Simulation summary

compound  space group  theory  result
K2C4O2S2·2H2O  P21/c  r2SCAN+rVV10 shifted to the HSE06 gap  direct absorption at 589 nm 9.6 per μm
hexagonal Zr2At3Br3  No. 189  r2SCAN+rVV10 shifted to the HSE06 gap  direct absorption at 589 nm 19 per μm
monoclinic Na3FeSiO4(BO3)  No. 11  r2SCAN+U shifted to the HSE06 gap  direct absorption at 589 nm 3.4 per μm
orthorhombic CdPt3O6  No. 65  r2SCAN shifted to the HSE06 gap  direct absorption at 589 nm 7.4 per μm
C36H30N4  P-1  r2SCAN+rVV10 shifted to the HSE06 gap  direct absorption at 589 nm 29 per μm
Cs2AgCl7  I4/mmm  r2SCAN+rVV10 shifted to the HSE06 gap  direct absorption at 589 nm 36 per μm
triclinic Li2Mn5O10  No. 2  r2SCAN+U shifted to the HSE06 gap  direct absorption at 589 nm 7.2 per μm
triclinic CsMnSeBr6  No. 1  r2SCAN+U+rVV10 shifted to the HSE06 gap  direct absorption at 589 nm 11 per μm
monoclinic CeScCl5  No. 11  r2SCAN+U shifted to the HSE06 gap  direct absorption at 589 nm 12 per μm
CsUOsO6  Imma  r2SCAN shifted to the HSE06 gap  direct absorption at 589 nm 12 per μm
BaRhTaO6  P312  r2SCAN shifted to the HSE06 gap  direct absorption at 589 nm 6.1 per μm
monoclinic AgIrF5  No. 15  r2SCAN shifted to the HSE06 gap  direct absorption at 589 nm 4.7 per μm
tetragonal CsAuBr3 perovskite  I4/mmm  r2SCAN+rVV10 shifted to the HSE06 gap  direct absorption at 589 nm 37 per μm
orthorhombic RbAuPo  No. 51  r2SCAN+rVV10 shifted to the HSE06 gap  direct absorption at 589 nm 11 per μm; efficiency of an ideal solar cell 0.5 μm thick by direct absorption 23.2 %
hexagonal Hf2I3Br3  No. 189  r2SCAN+rVV10 shifted to the HSE06 gap  direct absorption at 589 nm 17 per μm
triclinic NiClF3  No. 1  r2SCAN+U+rVV10 shifted to the HSE06 gap  direct absorption at 589 nm 16 per μm
triclinic NaPdH2F8  No. 2  r2SCAN+rVV10 shifted to the HSE06 gap  direct absorption at 589 nm 23 per μm
monoclinic PtAu(SO4)2  No. 12  r2SCAN shifted to the HSE06 gap  direct absorption at 589 nm 16 per μm
tetragonal Cs2PdAt2Cl4  No. 139  r2SCAN shifted to the HSE06 gap with spin–orbit coupling  direct absorption at 589 nm 29 per μm
K3Rh2IrSe6  C2/m  r2SCAN shifted to the HSE06 gap  direct absorption at 589 nm 4.1 per μm
monoclinic ScPaBr6  No. 12  r2SCAN+rVV10 shifted to the HSE06 gap  direct absorption at 589 nm 10 per μm
MnPt3O6  Cmmm  r2SCAN+U shifted to the HSE06 gap  direct absorption at 589 nm 8.1 per μm
C18H10F6  P-1  r2SCAN+rVV10 shifted to the HSE06 gap  direct absorption at 589 nm 18 per μm
monoclinic Ba2Cu3O6  No. 10  r2SCAN shifted to the HSE06 gap  direct absorption at 589 nm 46 per μm